C4 Ta3 V1 (Cmmm) | LAK (remark: doubtful: it includes the strain energy of another functional's geometry) | relative energy vs. P21/m ordering -2.543 meV/atom